Simulation summary

## Al$_{3}$Si$_{11}$C$_{10}$N$_{4}$ in P$\bar{4}$m2
PBEsol results
cell volume per atom: 10 A^3/atom

## Zr$_{15}$Zn$_{2}$AlSb$_{2}$ in R$\bar{3}$m
r2SCAN+rVV10 results
shear modulus G: 50 GPa
Young's modulus: 130 GPa

## Fe$_{2}$Ni$_{13}$Te in P4/mmm
r2SCAN results
ρ: 9.21 g/cm³
E$_{hull}$ (compound itself excluded from the hull): 81 meV per atom
crystal binding energy relative to isolated atoms: 4.52 eV atom⁻¹
total density of states (TDOS) at E$_{F}$: 0.99 per eV per atom

## ScHf$_{5}$N$_{3}$ in C2/m
r2SCAN results
ρ: 11.76 g/cm³
E$_{hull}$ (compound itself excluded from the hull): 75 meV per atom
crystal binding energy relative to isolated atoms: 6.93 eV atom⁻¹
total density of states (TDOS) at E$_{F}$: 0.37 per eV per atom